First-principles data

PBE0-D3(BJ)//ωB97X-D3(BJ) run on the gas-phase dissociative ionization e⁻ + PtS2 → PtS + S⁺ + 2 e⁻ (remark: not checked against measurements) finished: thermochemical threshold energy at 0 K = 13.86 eV
r2SCAN meta-GGA run on gallium mononitride in P63mc, wurtzite phase, under pure shear stress on the (10-11) plane in the [-12-10] direction finished: shear modulus (at small strain) = 109 GPa